Calculations on the (110) surface of Y3NbRu4 (P4/mmm) (11.6 Å film) with PBEsol yield a vacuum work function of 3.8 eV.
Calculations on the (11-20) face of In2CuAu3Sn3 (P3m1, no. 156) (9.2 Å film) with PBEsol yield a vacuum work function of 4.4 eV.
With PBEsol, we obtain for a (10-10) film of MnNi5 (about 7 Å thick ({11-20} on the underlying hexagonal axes), with Pd for the outermost Ni) a vacuum work function of 4.9 eV.
Calculations on the (1 0 0) face of SrCu2As2 (P4/nmm, no. 129) (10.6 Å film) with r2SCAN yield a vacuum work function of 3.9 eV.
Calculations on the (110) surface of MgY5Sc4 (P4/mmm) (7.3 Å film) with r2SCAN yield a vacuum work function of 3.0 eV.
With HSE06, we obtain for the (100) surface of Ni3Sn (I4/mmm) (3.8 Å film) a vacuum work function of 4.6 eV.
With N12, we obtain for the (1 0 0) face of PbSn2Te3 (Immm, no. 71) (6.7 Å film) (remark: doubtful) a vacuum work function of 4.0 eV.
With LDA, we obtain for the (1 0 0) face of BaRuP (P4/nmm, no. 129) (4.0 Å film) a vacuum work function of 3.7 eV.
Calculations on the (1 0 1) face of Ta2Sn (I4/mmm, no. 139) (9.8 Å film) with TM yield a vacuum work function of 3.4 eV.
Calculations on the (1 0 1) face of V8Ru (I4/mmm, no. 139) (11.2 Å film) with PBEsol yield a vacuum work function of 3.9 eV.
With HSE06, we obtain for the (0 1 0) face of Sc2CuGe2 (C2/m, no. 12) (6.0 Å film) a vacuum work function of 3.9 eV.
With HSE06, we obtain for the (1 1 0) face of Ba3LaAg4 (P4/mmm, no. 123) (5.6 Å film) a vacuum work function of 2.4 eV.